| compound | symmetry | theory | polycrystalline transverse sound velocity [km/s] | Debye temperature ΘD from the average sound velocity [K] |
|---|---|---|---|---|
| ordered MgTe0.2Se0.8 | Immm | r2SCAN meta-GGA | 3.145 | 372.1 |